Calculated properties

According to G₀W₀@r2SCAN + r2SCAN relaxation energies, Nb on Hf's site in HfO2 in Pca21 (remark: less sure for a partly filled d or f shell; an unsure finite-size correction; the carriers may be the host's own; a charge may not be stable; the host's gap may be too narrow; not converged with the cell's size; not checked against measurements) has a (4-/5-) thermodynamic transition level above the valence band edge of 5.75 eV. According to r2SCAN+rVV10, Cl_P substitutional impurity in free-standing 2D black phosphorus (phosphorene) (remark: such values missed their lab check) has a (0/-) thermodynamic transition level above the valence band edge of 1.29 eV, a (0/-) thermodynamic transition level below the conduction band edge of -0.26 eV and a Fermi-level position of the 0/-1 charge-state transition, with the vacuum level as zero of -3.90 eV. At the HSE06 level, interstitial O in wurtzite GaN in P63mc (net spin 1 μB at charge +1 and 0 μB at charge 0) (remark: the same atoms are lower as another defect) shows a (+/0) thermodynamic transition level above the valence band edge of 1.16 eV and a (+/0) thermodynamic transition level below the conduction band edge of 2.06 eV. At the r2SCAN with HSE06 band edges + a hydrogenic model with r2SCAN's band mass level, C-site P (P_C) in 4H-SiC (Wyckoff 2a site, 4-fold coordinated by Si, mean neighbour distance 1.89 Å) (remark: the host's gap may be too narrow; this method missed its lab check) shows a (+/0) thermodynamic transition level above the valence band edge of 3.09 eV and a (+/0) thermodynamic transition level below the conduction band edge of 0.05 eV. Measurements on SiC (4H, P63mc) find a defect level below the conduction band of 93 meV (for P, donor) and a defect level below the conduction band of 53 meV (for P, donor, hexagonal site, electrical measurements). At the r2SCAN with HSE06 band edges level, In-site Be (Be_In) in ZnInGaO4 in R3m (remark: a charge may not be stable; the host's gap may be too narrow; the carriers probably lie mostly on the host's atoms; this method missed its lab check) shows a (2+/+) thermodynamic transition level above the valence band edge of 0.88 eV and a (2+/+) thermodynamic transition level below the conduction band edge of 2.15 eV. At the HSE06 level, a Si–vacancy defect pair (Si_N–V_N) in β-Si3N4 in P63/m (N sites: CN = 3 to Si, d_avg = 1.74 Å, and CN = 3 to Si, d_avg = 1.74 Å, M = 1 μB (q = -1), 0 μB (q = -2)) (remark: one charge is never the lowest (negative U)) shows a (-/2-) thermodynamic transition level above the valence band edge of 3.60 eV and a (-/2-) thermodynamic transition level below the conduction band edge of 2.17 eV. According to DD-r2SCAN, a Sb–H defect pair (Sb_Si–H_i) in zincblende SiGe (ordered alloy, total magnetic moment 0 μB for q = +2 and 1 μB for q = +1, metastable configuration for q = +1) (remark: one charge is never the lowest (negative U); the pair isn't bound at some charges) has a (2+/+) thermodynamic transition level above the valence band edge of 0.48 eV and a (2+/+) thermodynamic transition level below the conduction band edge of 0.61 eV. At the HSE06 level, Mn on Ga's site in β-Ga2O3 in C2/m (in its lowest form at each charge) (remark: not checked against measurements) shows a (+/0) thermodynamic transition level above the valence band edge of 2.11 eV, a shift per unit pressure of the (+1/0) defect level measured from the valence band edge, ET − EV of 26 meV/GPa and a pressure coefficient of the (+1/0) transition level relative to the conduction band, as depth below the CBM of 20 meV/GPa. According to r2SCAN+rVV10, Mo–Se divacancy in freestanding monolayer 2H-MoSe2 (remark: such values missed their lab check) has a (-/2-) thermodynamic transition level above the valence band edge of 1.75 eV, a (-/2-) thermodynamic transition level below the conduction band edge of -0.18 eV and a Fermi-level position of the -1/-2 charge-state transition, with the vacuum level as zero of -3.83 eV. According to G₀W₀@r2SCAN + r2SCAN relaxation energies, Mn in an interstitial position (Mn_i) in Si2ON2 in Cmc21 (remark: a lower state may be missing; less sure for a partly filled d or f shell; an unsure finite-size correction; a charge may not be stable; the host's gap may be too narrow; not converged with the cell's size; not checked against measurements) has a (2-/3-) thermodynamic transition level above the valence band edge of 6.66 eV. According to r2SCAN+rVV10, B-for-S substitution in a freestanding 1T-phase HfS2 monolayer (remark: depends on the cell's size; such values missed their lab check) has a (0/2-) thermodynamic transition level above the valence band edge of 1.78 eV, a (0/2-) thermodynamic transition level below the conduction band edge of -0.16 eV and a Fermi-level position of the 0/-2 charge-state transition, with the vacuum level as zero of -4.92 eV. According to dielectric-dependent range-separated hybrid r2SCAN, substitutional defect Cr_S in an unsupported 2H-WS2 sheet one monolayer thick (remark: such values missed their lab check) has a (+/0) thermodynamic transition level above the valence band edge of 0.86 eV, a (+/0) thermodynamic transition level below the conduction band edge of 2.06 eV, a Fermi-level position of the +1/0 charge-state transition, with the vacuum level as zero of -5.57 eV, a (0/-) thermodynamic transition level above the valence band edge of 1.96 eV, a (0/-) thermodynamic transition level below the conduction band edge of 0.96 eV and a Fermi-level position of the 0/-1 charge-state transition, with the vacuum level as zero of -4.47 eV. At the rev-vdW-DF2 level, Nb-for-Zr substitution in a freestanding 1T-phase ZrS2 monolayer (remark: such values missed their lab check) shows a (-/2-) thermodynamic transition level above the valence band edge of 1.53 eV, a (-/2-) thermodynamic transition level below the conduction band edge of -0.39 eV and a Fermi-level position of the -1/-2 charge-state transition, with the vacuum level as zero of -5.06 eV. According to r2SCAN with HSE06 band edges + a hydrogenic model with r2SCAN's band mass, B in an interstitial position (B_i) in FeSi-type RuSi in P213 (remark: an unsure finite-size correction; a lower state may be missing; spin-orbit coupling matters here, and is left out; a level near a band edge may be too shallow; this method missed its lab check) has a (3+/2+) thermodynamic transition level above the valence band edge of 0.64 eV, a (3+/2+) thermodynamic transition level below the conduction band edge of 0.10 eV, a (2+/+) thermodynamic transition level above the valence band edge of 0.70 eV, a (2+/+) thermodynamic transition level below the conduction band edge of 0.05 eV, a (+/0) thermodynamic transition level above the valence band edge of 0.73 eV and a (+/0) thermodynamic transition level below the conduction band edge of 0.01 eV. At the HSE06 + a hydrogenic model with r2SCAN's band mass level, Al in an interstitial position (Al_i) in 2H-MoTe2 in P63/mmc (remark: a lower state may be missing; may be too deep; this method missed its lab check) shows a (+/0) thermodynamic transition level above the valence band edge of 1.18 eV and a (+/0) thermodynamic transition level below the conduction band edge of 0.03 eV. According to HSE06, Cu in an interstitial position (Cu_i) in t-ZrO2 (remark: a lower state may be missing; less sure for a partly filled d or f shell; the host's gap may be too narrow; this method missed its lab check) has a (3+/2+) thermodynamic transition level above the valence band edge of 1.16 eV, a (3+/2+) thermodynamic transition level below the conduction band edge of 4.58 eV, a (2+/+) thermodynamic transition level above the valence band edge of 2.39 eV, a (2+/+) thermodynamic transition level below the conduction band edge of 3.35 eV, a (+/-) thermodynamic transition level above the valence band edge of 5.15 eV and a (+/-) thermodynamic transition level below the conduction band edge of 0.59 eV. According to r²SCAN, N-doped amorphous Ga-Zn-O (one N_O, Ga:Zn = 1:1) (O site with Ga–O = 1.89 Å and Zn–O = 1.94, 1.97, 2.05 Å before defect formation) (remark: a learned potential made the glass; not checked against measurements, and a related check on crystals missed; one site in one model) has a (+/-) thermodynamic transition level above the valence band edge of 0.42 eV. According to G₀W₀@r2SCAN + r2SCAN relaxation energies, P on Si's site in Si2CN4 in Aea2 (remark: the host's gap may be too narrow; not converged with the cell's size; not checked against measurements) has a (+/-) thermodynamic transition level above the valence band edge of 4.44 eV. According to r2SCAN with HSE06 band edges, Sc-site P (P_Sc) in ScAl7N8 in Cm (chemically ordered alloy) (remark: the host's gap may be too narrow) has a (2+/0) thermodynamic transition level above the valence band edge of 4.30 eV and a (2+/0) thermodynamic transition level below the conduction band edge of 1.04 eV. According to HSE06 on r2SCAN geometries, an extra In atom in organosilicate glass (SiCOH) with one methyl group to each Si (mean over cells' lowest sites) (remark: not checked against measurements; the glass is a bond-switching model) has a (+/0) thermodynamic transition level above the valence band edge of 4.66 eV. According to HSE06, Cr in an interstitial position (Cr_i) in c-Si (spin magnetic moments of 5 and 4 μB in charge states +1 and 0, respectively) (remark: one charge would lose its carrier to a band; depends on the cell's size) has a (+/0) thermodynamic transition level above the valence band edge of 1.14 eV and a (+/0) thermodynamic transition level below the conduction band edge of 0.00 eV. Experimentally, Si (Fd-3m) has a defect level above the valence band of 0.95 eV (for Cr, donor (0/+), interstitial) and a defect level below the conduction band of 0.22 eV (for Cr, donor, 0/+, interstitial). According to r2SCAN+rVV10, a vacancy at a Ge site in free-standing monolayer puckered GeS (remark: one charge is never the lowest in HSE06 (negative U); such values missed their lab check) has a (0/-) thermodynamic transition level above the valence band edge of 1.25 eV, a (0/-) thermodynamic transition level below the conduction band edge of 0.73 eV, a Fermi-level position of the 0/-1 charge-state transition, with the vacuum level as zero of -4.09 eV, a (-/2-) thermodynamic transition level above the valence band edge of 1.43 eV, a (-/2-) thermodynamic transition level below the conduction band edge of 0.55 eV and a Fermi-level position of the -1/-2 charge-state transition, with the vacuum level as zero of -3.91 eV. According to r2SCAN+rVV10 with HSE06 band edges, Zn in an interstitial position (Zn_i) in AlSb in F-43m (remark: a lower state may be missing; spin-orbit coupling matters here, and is left out) has a (+/0) thermodynamic transition level above the valence band edge of 0.61 eV and a (+/0) thermodynamic transition level below the conduction band edge of 1.15 eV. At the HSE06 level, Ti in an interstitial position (Ti_i) in cubic ZnTe (remark: a lower state may be missing; spin-orbit coupling matters here, and is left out; less sure for a partly filled d or f shell; this method missed its lab check) shows a (2+/+) thermodynamic transition level above the valence band edge of 0.90 eV and a (2+/+) thermodynamic transition level below the conduction band edge of 1.43 eV.